First-principles data

Crystal; Space group; Functional; Remark; Energy of mixing ΔE_mix (reference states: Ni2CuAl and Rh2CuAl, both in space group Pmm2) [meV per atom]
NiRhCuAl; Pmm2, No. 25; PET-OMat-S (machine-learned potential); -; 32.37
NiRh3Cu2Al2; Fmm2, No. 42; DFT-r2SCAN; doubtful: it includes the strain energy of another functional's geometry; 15.95